First-principles data

Q: What does PBEsol give for a triangular Cu_6 island on the (111) face of cubic Cu (Fm-3m) (no reconstruction, monatomic height, on regular lattice sites, (6×6) surface cell, bounded by A-type steps with square microfacets)?
A: The lowering of its energy by relaxation is 0.18 eV, the mean bond length within the island is 2.447 Å and the mean height above the clean terrace is 1.94 Å.

Task: estimate the PBEsol result for a triangular 10-atom Ti island on the (0001) surface of Ti (P63/mmc) (unreconstructed, one layer high on the crystal's own sites, 6×6 cell, bounded by A steps (square microfacets)).
Answer: lowering of its energy by relaxation 1.51 eV, mean bond length within the island 2.822 Å and mean height above the clean terrace 2.21 Å